DFT results

BBe₂F₃H₄ (C2, monoclinic) was studied in r2SCAN+rVV10, where its calculated band gap equals 7.91 eV.